Relaxed structures from a DFT study of these cases:
- an O vacancy with added N near the interface of orthorhombic Hf0.5Zr0.5O2(100) on amorphous SiO2
- an O vacancy near the interface of orthorhombic Hf0.5Zr0.5O2(100) on amorphous SiO2

They can include metastable forms and reference structures, such as a clean host or a free molecule. Learned potentials proposed many of the starting structures, and made any amorphous part.

A periodic cell (Hf25NO173Si37Zr25, charge +3, net moment 2 μB), relaxed in r2SCAN:
261
Lattice="11.3069 0 0 0.0483 11.343 0 0 0 25.8547" pbc="T T T"
O 11.174 10.243 0.029
O 2.836 5.974 0.142
O 6.724 1.008 0.162
O 4.921 7.628 0.205
O 7.241 8.794 0.245
O 9.292 1.811 0.266
O 0.305 6.721 0.305
O 4.848 4.042 0.42
O 2.431 10.884 0.369
Zr 2.432 1.793 0.917
Zr 9.107 4.051 0.907
Hf 1.068 4.911 0.897
Hf 3.531 9.248 1.018
Zr 11.278 8.559 1.149
Zr 4.627 5.803 1.23
Hf 5.916 2.71 1.348
Zr 6.827 10.639 1.265
Hf 10.464 0.559 1.422
Hf 8.217 7.343 1.367
O 8.798 10.678 1.749
O 4.254 1.523 1.784
O 10.912 3.622 1.818
O 6.577 6.133 1.842
O 1.838 8.399 1.88
O 7.7 3.257 2.424
O 2.038 3.356 2.437
O 5.321 10.046 2.423
O 0.935 1.032 2.478
O 9.907 7.867 2.532
O 8.896 5.547 2.56
O 4.155 7.879 2.634
O 3.25 5.538 2.654
O 11.036 10.178 2.699
O 6.502 0.963 2.758
O 0.715 6.06 2.929
O 5.307 3.92 3.034
O 7.482 8.619 2.96
O 9.793 1.555 3.125
O 3.004 10.671 3.068
Zr 4.597 0.454 3.6
Zr 0.275 2.784 3.591
Zr 7.06 5.043 3.602
Zr 2.414 7.281 3.573
Zr 9.263 9.635 3.689
Hf 5.636 8.543 3.928
Hf 7.965 1.748 4.009
Hf 3.437 4.013 3.977
Hf 10.309 6.239 3.967
Hf 1.246 10.829 3.987
O 3.492 1.917 4.488
O 10.335 4.17 4.514
O 5.823 6.475 4.453
O 1.237 8.736 4.509
O 8.113 11.039 4.562
O 9.587 8.026 5.026
O 0.508 1.227 5.088
O 7.314 3.486 5.069
O 2.767 5.755 5.102
O 5.067 10.289 5.056
O 1.678 3.502 5.214
O 8.464 5.761 5.179
O 3.939 8.038 5.247
O 10.702 10.323 5.333
O 6.193 1.228 5.354
O 4.688 4.175 5.723
O 0.176 6.457 5.72
O 6.97 8.763 5.658
O 9.171 1.93 5.811
O 2.455 11.021 5.765
Zr 9.122 4.015 6.243
Zr 4.599 6.283 6.21
Zr 2.318 1.748 6.266
Zr 0.078 8.567 6.262
Zr 6.871 10.82 6.265
Hf 8.145 7.361 6.509
Hf 5.881 2.811 6.634
Hf 1.397 5.083 6.596
Hf 3.662 9.631 6.587
Hf 10.371 0.547 6.663
O 6.442 6.161 7.088
O 1.941 8.495 7.126
O 4.163 1.656 7.22
O 10.962 3.933 7.179
O 8.657 10.771 7.283
O 9.882 7.909 7.611
O 0.84 1.072 7.699
O 7.649 3.376 7.745
O 3.178 5.603 7.669
O 5.424 10.17 7.707
O 8.809 5.618 7.79
O 4.317 7.925 7.837
O 2.023 3.342 7.881
O 6.545 1.095 8.04
O 11.018 10.176 7.966
O 0.799 6.224 8.346
O 7.514 8.43 8.267
O 5.298 3.906 8.413
O 3.078 10.719 8.438
O 9.768 1.713 8.527
Zr 2.54 7.418 8.82
Zr 0.186 2.851 8.891
Zr 6.968 5.188 8.853
Zr 4.745 0.563 8.966
Zr 9.128 9.646 8.954
Hf 10.237 6.329 9.073
Hf 3.488 4.013 9.215
Hf 5.716 8.625 9.222
Hf 1.221 10.82 9.219
Hf 7.887 1.958 9.371
O 5.694 6.553 9.692
O 1.313 8.771 9.695
O 10.359 4.318 9.846
O 3.562 1.954 9.909
O 9.72 8.036 10.142
O 8.413 0.019 10.215
O 2.769 5.781 10.199
O 0.556 1.226 10.299
O 8.424 5.948 10.352
O 5.259 10.347 10.387
O 1.68 3.474 10.51
O 7.248 3.706 10.457
O 3.929 8.141 10.546
O 7.386 9.111 10.635
O 10.821 10.294 10.578
O 6.191 1.36 10.664
O 0.048 6.48 11.04
O 4.597 4.267 11.071
O 9.081 2.283 11.237
O 2.51 11.014 11.167
Zr 0.186 8.512 11.423
Hf 10.122 0.628 11.481
Zr 2.371 1.655 11.54
Zr 9.039 4.33 11.528
Zr 4.468 6.356 11.465
Hf 1.334 5.129 11.571
Zr 6.793 10.903 11.644
Hf 8.286 7.593 11.67
O 6.426 6.577 12.102
Hf 5.898 3.056 12.169
O 1.856 8.406 12.316
Hf 3.48 9.53 12.272
O 10.966 3.975 12.426
O 9.8 8.476 12.738
O 4.061 1.614 12.75
O 2.703 6.052 12.774
N 0.369 0.985 12.935
O 8.889 5.967 12.968
O 9.242 10.956 12.955
O 5.158 10.609 13.069
O 6.504 1.29 13.215
O 7.458 4.034 13.208
O 4.595 7.813 13.2
O 7.178 8.709 13.156
O 1.992 3.565 13.291
O 1.424 0.922 13.545
Si 6.162 7.512 13.476
O 4.749 3.9 13.664
Si 5.056 0.745 13.771
Si 0.415 3.923 13.851
Si 9.808 9.697 13.851
Si 7.884 5.36 14.14
O 0.619 5.518 14.141
O 0.116 9.677 14.134
O 2.77 10.027 14.083
Si 2.095 6.27 14.319
Si 3.341 3.832 14.404
O 6.7 6.429 14.575
O 11.099 2.88 14.818
O 1.85 7.695 14.924
Si 1.57 9.308 14.869
O 3.005 5.241 15.158
O 8.91 9.537 15.156
O 4.83 0.923 15.361
O 2.969 2.636 15.421
O 8.734 5.105 15.48
O 0.155 0.475 15.943
Si 10.989 1.982 16.167
Si 4.146 2.044 16.372
O 1.44 9.682 16.437
O 9.421 1.926 16.495
O 9.598 7.428 16.468
O 5.079 3.364 16.595
Si 9.078 8.955 16.67
Si 9.403 5.856 16.788
O 10.785 5.079 17.109
Si 0.332 10.659 17.089
O 0.551 2.74 17.287
O 10.239 9.862 17.344
O 7.485 3.28 17.447
O 7.66 9.044 17.461
O 3.659 1.53 17.826
Si 8.684 2.324 17.879
Si 6.014 3.738 17.871
O 8.576 5.713 18.138
Si 11.106 3.875 18.172
O 6.045 5.301 18.304
O 0.692 0.056 18.46
O 8.143 0.989 18.582
O 9.764 3.162 18.763
Si 6.999 8.928 18.967
O 5.538 2.794 19.085
Si 7.335 5.903 19.135
O 5.379 9.004 19.178
Si 4.216 1.899 19.34
O 0.759 4.338 19.342
O 7.348 7.457 19.518
O 1.282 6.912 19.68
Si 8.406 0.142 19.935
O 7.662 10.088 19.864
O 0.511 9.376 19.966
Si 0.253 10.954 19.95
O 4.637 0.543 20.082
O 10.008 11.223 20.13
O 3.267 2.706 20.391
Si 1.202 5.459 20.386
O 7.512 5.052 20.489
O 3.015 8.782 20.453
Si 1.487 8.262 20.556
Si 4.621 8.789 20.618
O 2.664 5.156 20.969
O 0.97 0.407 21.109
O 7.942 1.043 21.166
O 5.101 4.361 21.238
Si 3.58 3.933 21.444
O 5.105 7.429 21.356
O 0.173 5.519 21.638
Si 4.663 0.169 21.669
O 5.063 9.948 21.664
Si 6.595 4.629 21.755
O 0.962 7.976 22.071
O 3.244 0.409 22.348
Si 7.21 1.686 22.416
O 7.212 3.29 22.387
Si 1.672 0.626 22.532
O 5.718 1.078 22.489
Si 0.399 6.629 22.798
O 6.491 5.805 22.864
Si 5.425 7.023 22.888
O 3.369 3.662 23.036
O 1.38 2.102 23.139
O 4.067 6.653 23.672
O 10.348 6.728 23.662
O 6.122 8.245 23.72
O 1.217 10.895 23.658
O 8.054 1.319 23.761
O 1.567 6.224 23.829
Si 2.501 2.813 24.103
Si 2.784 6.917 24.643
O 3.304 1.696 24.948
Si 10.161 6.392 25.242
O 2.615 8.444 25.167
Si 5.861 8.661 25.233
Si 1.128 11.069 25.241
Si 7.914 1.834 25.257
O 1.863 3.54 25.468
O 10.666 4.736 25.495
O 7.424 3.338 25.635
O 5.19 10.079 25.652
O 0.588 1.191 25.792
O 8.622 5.843 25.804
O 9.659 7.944 25.838

A periodic cell (Hf25NO173Si37Zr25, charge +5), relaxed in r2SCAN:
261
Lattice="11.3069 0 0 0.0483 11.343 0 0 0 25.8547" pbc="T T T"
O 11.177 10.252 0.031
O 6.729 0.995 0.137
O 2.816 5.982 0.112
O 9.292 1.778 0.223
O 4.912 7.641 0.173
O 7.24 8.786 0.234
O 0.297 6.699 0.277
O 4.841 4.02 0.429
O 2.445 10.893 0.368
Zr 2.465 1.796 0.88
Zr 9.116 4.021 0.876
Hf 1.066 4.897 0.87
Hf 3.527 9.236 0.981
Zr 11.284 8.543 1.108
Zr 4.625 5.811 1.166
Zr 6.838 10.636 1.242
Hf 5.939 2.692 1.331
Hf 8.223 7.327 1.338
Hf 10.473 0.554 1.41
O 8.81 10.664 1.745
O 4.274 1.502 1.778
O 10.919 3.6 1.816
O 6.575 6.111 1.823
O 1.838 8.39 1.876
O 7.724 3.242 2.415
O 2.06 3.35 2.426
O 5.351 10.049 2.43
O 0.951 1.022 2.492
O 8.909 5.53 2.547
O 9.923 7.851 2.504
O 3.303 5.533 2.639
O 4.173 7.881 2.604
O 6.533 0.956 2.743
O 11.052 10.163 2.689
O 0.739 6.038 2.921
O 7.501 8.589 2.952
O 9.812 1.539 3.133
O 5.339 3.86 3.056
O 3.023 10.654 3.084
Zr 2.436 7.27 3.536
Zr 4.619 0.446 3.577
Zr 0.301 2.77 3.566
Zr 7.071 5.024 3.567
Zr 9.275 9.619 3.652
Hf 3.46 3.995 3.944
Hf 10.324 6.224 3.934
Hf 5.65 8.537 3.9
Hf 7.984 1.734 3.993
Hf 1.261 10.821 3.971
O 5.843 6.463 4.441
O 3.496 1.895 4.495
O 10.366 4.152 4.529
O 1.257 8.721 4.505
O 8.135 11.025 4.56
O 9.618 8.011 5.005
O 0.524 1.221 5.129
O 7.35 3.471 5.075
O 2.785 5.738 5.084
O 5.086 10.281 5.059
O 1.691 3.491 5.201
O 8.482 5.742 5.158
O 3.95 8.027 5.22
O 6.208 1.218 5.335
O 10.71 10.32 5.331
O 6.995 8.752 5.645
O 4.705 4.155 5.717
O 0.176 6.434 5.726
O 2.451 11.005 5.78
O 9.194 1.905 5.854
Zr 2.342 1.739 6.243
Zr 9.153 4.003 6.218
Zr 4.627 6.266 6.161
Zr 0.105 8.556 6.225
Zr 6.896 10.811 6.23
Hf 8.174 7.341 6.459
Hf 5.924 2.807 6.604
Hf 1.414 5.063 6.559
Hf 3.682 9.616 6.557
Hf 10.415 0.526 6.659
O 6.47 6.136 7.072
O 1.957 8.469 7.124
O 4.202 1.631 7.205
O 10.971 3.904 7.235
O 8.683 10.771 7.303
O 3.191 5.596 7.645
O 9.902 7.923 7.607
O 5.461 10.145 7.706
O 0.862 1.083 7.796
O 2.054 3.334 7.85
O 7.7 3.359 7.766
O 8.858 5.609 7.782
O 4.34 7.895 7.8
O 6.589 1.077 8.019
O 11.082 10.156 7.955
O 7.549 8.363 8.227
O 5.348 3.893 8.385
O 0.824 6.218 8.358
O 3.097 10.696 8.415
O 9.806 1.67 8.692
Zr 7.008 5.178 8.818
Zr 2.552 7.396 8.77
Zr 4.764 0.554 8.902
Zr 0.215 2.864 8.912
Zr 9.179 9.61 8.895
Hf 3.526 4.036 9.139
Hf 10.261 6.339 9.067
Hf 5.768 8.562 9.143
Hf 1.258 10.86 9.236
Hf 7.876 1.958 9.382
O 5.685 6.502 9.678
O 3.605 1.98 9.834
O 1.423 8.811 9.77
O 10.501 4.382 9.953
O 9.769 8.048 10.14
O 2.818 5.768 10.191
O 8.415 0.023 10.381
O 1.745 3.476 10.45
O 8.462 5.961 10.353
O 5.198 10.252 10.398
O 7.282 3.71 10.456
O 3.925 8.071 10.491
O 7.418 9.127 10.512
O 10.851 10.322 10.528
O 0.562 1.29 10.585
O 6.168 1.325 10.6
O 4.644 4.244 11.032
O 0.118 6.593 11.069
O 2.624 11.127 11.052
O 9.092 2.348 11.348
Hf 10.081 0.646 11.442
Zr 0.235 8.585 11.434
Zr 2.505 1.761 11.482
Hf 1.311 5.129 11.494
Zr 4.499 6.281 11.461
Zr 9.076 4.376 11.58
Hf 8.324 7.654 11.618
Zr 6.725 10.837 11.608
Hf 3.583 9.511 11.897
O 6.446 6.724 12.043
Hf 5.975 3.061 12.125
O 11.026 4.116 12.522
O 1.832 8.918 12.505
O 4.234 1.802 12.677
O 9.752 8.707 12.664
O 2.503 6.231 12.753
O 8.913 6.094 12.967
O 7.055 8.955 12.989
O 4.883 10.656 13.036
O 4.553 7.889 13.114
O 6.561 1.149 13.152
O 2.101 3.645 13.224
O 7.489 4.147 13.184
O 9.843 11.178 13.212
Si 6.137 7.681 13.39
O 2.122 0.768 13.58
O 4.87 4.073 13.559
Si 5.059 0.781 13.722
Si 0.537 3.902 13.909
N 1.535 11.146 13.932
Si 9.818 9.733 13.968
Si 7.877 5.495 14.125
Si 3.486 3.928 14.334
Si 2.122 6.28 14.386
O 0.714 5.413 14.489
O 6.739 6.647 14.498
O 11.305 2.595 14.601
O 11.214 9.216 14.602
O 2.27 10.362 14.717
O 3.231 5.351 15.068
O 2.016 7.702 15.095
O 8.684 9.597 15.086
O 4.846 0.963 15.304
O 3.081 2.743 15.342
Si 1.294 9.098 15.382
O 8.654 5.184 15.489
O 0.17 0.383 16.049
Si 11.061 1.942 16.088
Si 4.208 2.105 16.336
O 9.49 1.999 16.397
O 9.45 7.509 16.446
O 5.197 3.373 16.548
Si 8.828 9.005 16.619
Si 9.355 5.927 16.797
O 1.155 9.498 16.919
O 10.765 5.172 17.044
O 0.619 2.853 17.094
Si 0.057 10.664 17.299
O 7.388 9.047 17.353
O 9.913 9.956 17.357
O 7.566 3.264 17.487
O 3.664 1.596 17.765
Si 8.803 2.33 17.841
Si 6.09 3.735 17.868
Si 11.177 3.947 18.054
O 8.603 5.754 18.184
O 6.085 5.298 18.283
O 8.377 0.958 18.54
O 0.262 0.217 18.6
O 9.893 3.183 18.687
Si 6.816 8.955 18.9
O 5.56 2.789 19.055
Si 7.329 5.949 19.145
O 0.856 4.407 19.204
O 5.209 8.983 19.15
Si 4.21 1.937 19.303
O 7.272 7.517 19.463
O 1.25 6.968 19.647
O 7.447 10.176 19.729
Si 8.307 0.138 19.935
O 0.489 9.445 19.92
O 4.59 0.568 20.037
Si 11.346 10.969 20.103
O 3.261 2.762 20.334
Si 1.212 5.496 20.32
O 9.794 11.01 20.441
O 7.508 5.128 20.514
O 2.931 8.818 20.546
Si 1.407 8.302 20.552
Si 4.536 8.81 20.634
O 2.666 5.213 20.935
O 7.759 1.146 21.043
O 0.796 0.466 21.187
O 5.097 4.4 21.2
O 5.064 7.456 21.349
Si 3.573 3.979 21.401
Si 4.606 0.204 21.629
O 0.169 5.505 21.566
O 5.023 9.986 21.642
Si 6.576 4.674 21.757
O 0.814 7.999 22.037
O 3.167 0.441 22.265
Si 7.126 1.73 22.379
O 7.17 3.333 22.405
Si 1.614 0.658 22.545
O 5.63 1.127 22.477
Si 0.343 6.61 22.743
O 6.452 5.836 22.878
Si 5.395 7.056 22.875
O 3.355 3.684 22.991
O 1.352 2.128 23.17
O 10.301 6.655 23.627
O 8.006 1.319 23.699
O 4.038 6.69 23.665
O 6.104 8.283 23.693
O 1.22 10.901 23.669
O 1.532 6.252 23.777
Si 2.514 2.835 24.075
Si 2.74 6.93 24.61
O 3.325 1.713 24.918
Si 7.912 1.815 25.206
Si 10.151 6.364 25.213
O 2.568 8.451 25.166
Si 5.862 8.676 25.209
Si 1.136 11.074 25.244
O 1.887 3.547 25.458
O 10.669 4.706 25.482
O 7.429 3.318 25.621
O 5.191 10.087 25.655
O 0.605 1.196 25.808
O 8.622 5.817 25.795
O 9.658 7.925 25.806

A periodic cell (Hf25NO173Si37Zr25, charge +4, net moment 1 μB), relaxed in r2SCAN:
261
Lattice="11.3069 0 0 0.0483 11.343 0 0 0 25.8547" pbc="T T T"
O 11.171 10.262 0.032
O 2.83 5.989 0.118
O 6.726 1.019 0.152
O 4.925 7.644 0.186
O 7.245 8.807 0.238
O 9.293 1.819 0.261
O 0.306 6.728 0.286
O 4.845 4.048 0.424
O 2.434 10.898 0.365
Zr 2.443 1.809 0.901
Zr 9.11 4.058 0.893
Hf 1.068 4.92 0.876
Hf 3.53 9.249 0.98
Zr 11.277 8.566 1.131
Zr 4.624 5.822 1.201
Hf 5.925 2.718 1.34
Hf 8.219 7.351 1.349
Zr 6.827 10.651 1.252
Hf 10.466 0.572 1.42
O 8.799 10.693 1.75
O 4.259 1.533 1.783
O 10.913 3.637 1.821
O 6.575 6.139 1.831
O 1.839 8.413 1.869
O 7.707 3.27 2.424
O 2.044 3.372 2.431
O 5.323 10.07 2.418
O 0.935 1.048 2.491
O 9.907 7.879 2.518
O 3.265 5.556 2.645
O 8.9 5.557 2.553
O 4.161 7.896 2.612
O 11.04 10.187 2.695
O 6.513 0.978 2.753
O 0.72 6.077 2.928
O 7.483 8.628 2.949
O 5.315 3.913 3.045
O 9.799 1.566 3.136
O 3.003 10.689 3.089
Zr 2.419 7.299 3.55
Zr 4.598 0.473 3.589
Zr 0.281 2.799 3.581
Zr 7.059 5.054 3.584
Zr 9.262 9.648 3.669
Hf 5.635 8.564 3.908
Hf 7.968 1.76 4.004
Hf 3.44 4.026 3.962
Hf 10.309 6.253 3.952
Hf 1.244 10.849 3.984
O 5.824 6.491 4.446
O 3.482 1.929 4.495
O 10.34 4.181 4.526
O 1.237 8.749 4.505
O 8.116 11.052 4.562
O 9.594 8.04 5.015
O 0.507 1.25 5.122
O 7.324 3.499 5.076
O 2.766 5.769 5.096
O 5.068 10.307 5.053
O 1.676 3.52 5.211
O 8.461 5.774 5.165
O 3.939 8.056 5.23
O 6.196 1.245 5.346
O 10.695 10.346 5.329
O 6.973 8.78 5.643
O 4.689 4.188 5.722
O 0.16 6.462 5.729
O 9.172 1.937 5.848
O 2.435 11.036 5.782
Zr 9.125 4.03 6.23
Zr 4.604 6.299 6.183
Zr 0.085 8.584 6.243
Zr 6.874 10.835 6.245
Zr 2.322 1.769 6.261
Hf 8.145 7.374 6.481
Hf 5.895 2.832 6.621
Hf 1.398 5.097 6.583
Hf 3.658 9.644 6.567
Hf 10.391 0.556 6.667
O 6.441 6.172 7.082
O 1.944 8.486 7.115
O 4.181 1.661 7.196
O 10.955 3.93 7.215
O 8.666 10.791 7.294
O 9.878 7.939 7.609
O 3.177 5.628 7.664
O 5.425 10.182 7.692
O 0.84 1.107 7.779
O 7.666 3.387 7.768
O 8.813 5.636 7.775
O 4.314 7.937 7.825
O 2.031 3.366 7.871
O 11.06 10.182 7.938
O 6.566 1.103 8.032
O 7.513 8.428 8.237
O 5.31 3.922 8.404
O 0.8 6.237 8.357
O 3.069 10.73 8.425
O 9.779 1.678 8.656
Zr 6.973 5.208 8.84
Zr 2.538 7.441 8.805
Zr 4.75 0.579 8.92
Zr 0.182 2.883 8.913
Zr 9.16 9.637 8.902
Hf 10.233 6.324 9.062
Hf 3.495 4.076 9.177
Hf 5.725 8.621 9.185
Hf 1.236 10.867 9.241
Hf 7.856 1.987 9.396
O 5.668 6.555 9.685
O 1.341 8.821 9.706
O 3.562 1.996 9.828
O 10.334 4.332 9.857
O 9.721 8.036 10.128
O 2.786 5.825 10.207
O 8.384 0.032 10.341
O 8.412 5.979 10.355
O 5.218 10.34 10.351
O 0.542 1.286 10.523
O 1.695 3.538 10.481
O 7.242 3.734 10.463
O 10.79 10.319 10.495
O 6.142 1.376 10.631
O 3.91 8.164 10.572
O 7.374 9.125 10.569
O 0.054 6.502 11.04
O 4.586 4.271 11.083
O 2.563 11.071 11.139
O 9.046 2.329 11.325
Hf 10.049 0.636 11.416
Zr 0.159 8.534 11.375
Zr 2.464 1.765 11.473
Zr 4.482 6.376 11.472
Zr 9.044 4.374 11.551
Hf 1.365 5.179 11.585
Zr 6.675 10.852 11.615
Hf 8.292 7.652 11.651
O 6.429 6.695 12.09
Hf 5.926 3.072 12.159
Hf 3.41 9.523 12.24
O 11.002 4.041 12.433
O 1.78 8.43 12.368
O 9.765 8.667 12.675
O 4.053 1.649 12.766
O 2.736 6.081 12.804
O 8.902 6.061 12.968
O 7.115 8.886 13.066
O 5.035 10.625 13.058
O 6.495 1.25 13.178
O 7.45 4.133 13.188
O 4.574 7.889 13.201
O 9.777 11.151 13.177
O 2.035 3.582 13.27
O 1.376 1.039 13.38
N 1.05 11.268 13.364
Si 6.154 7.649 13.451
O 4.802 3.89 13.667
Si 5.044 0.753 13.772
Si 0.457 3.932 13.858
Si 9.907 9.71 13.961
Si 7.877 5.458 14.13
O 2.595 10.085 14.116
O 0.685 5.515 14.218
Si 3.39 3.795 14.399
Si 2.179 6.243 14.38
O 6.735 6.586 14.546
O 0.054 9.259 14.5
O 11.133 2.785 14.704
O 2.092 7.656 15.058
Si 1.589 9.201 15.063
O 8.825 9.573 15.13
O 3.085 5.189 15.177
O 4.849 0.896 15.363
O 2.997 2.588 15.392
O 8.692 5.144 15.473
O 0.223 0.44 15.927
Si 11.029 1.952 16.108
O 9.464 1.898 16.444
Si 4.161 2.017 16.38
O 9.539 7.453 16.46
O 5.101 3.329 16.59
O 1.515 9.678 16.604
Si 9.033 8.987 16.651
Si 9.39 5.877 16.783
O 10.786 5.101 17.047
Si 0.33 10.662 17.129
O 0.59 2.783 17.177
O 10.226 9.871 17.304
O 7.514 3.217 17.436
O 7.625 9.089 17.448
O 3.661 1.512 17.828
Si 8.741 2.284 17.845
Si 6.05 3.695 17.866
Si 11.138 3.891 18.099
O 8.606 5.687 18.151
O 6.08 5.26 18.284
O 0.569 0.146 18.48
O 8.258 0.937 18.561
O 9.821 3.146 18.701
Si 6.976 8.936 18.957
O 5.559 2.758 19.079
Si 7.347 5.892 19.127
O 5.36 9.006 19.174
Si 4.224 1.885 19.344
O 0.787 4.356 19.272
O 7.339 7.455 19.468
O 1.285 6.92 19.647
O 0.562 9.402 19.89
O 7.632 10.089 19.868
Si 8.41 0.122 19.951
Si 0.228 10.964 19.976
O 4.629 0.53 20.091
Si 1.207 5.462 20.345
O 9.984 11.141 20.26
O 3.277 2.708 20.381
O 7.52 5.069 20.497
Si 1.484 8.267 20.526
O 3.018 8.765 20.477
Si 4.622 8.785 20.622
O 2.664 5.16 20.942
O 0.976 0.415 21.113
O 7.907 1.079 21.124
O 5.106 4.373 21.218
O 5.129 7.426 21.344
Si 3.585 3.944 21.424
O 0.175 5.517 21.597
Si 4.663 0.161 21.679
O 5.062 9.94 21.675
Si 6.595 4.636 21.754
O 0.907 7.993 22.027
O 3.247 0.407 22.363
Si 7.203 1.694 22.405
O 7.2 3.297 22.393
Si 1.676 0.631 22.535
O 5.718 1.071 22.498
Si 0.381 6.633 22.756
O 6.487 5.801 22.874
Si 5.435 7.028 22.879
O 3.373 3.679 23.02
O 1.386 2.108 23.141
O 10.339 6.713 23.638
O 8.062 1.325 23.746
O 4.067 6.675 23.658
O 6.138 8.25 23.709
O 1.21 10.905 23.66
O 1.56 6.25 23.79
Si 2.511 2.829 24.088
Si 2.775 6.929 24.613
O 3.319 1.719 24.944
Si 7.918 1.841 25.241
Si 10.161 6.396 25.221
O 2.607 8.455 25.151
Si 5.87 8.674 25.214
Si 1.126 11.085 25.24
O 1.868 3.554 25.456
O 10.668 4.739 25.486
O 7.427 3.345 25.63
O 5.195 10.09 25.639
O 0.594 1.207 25.801
O 8.624 5.849 25.794
O 9.661 7.95 25.82
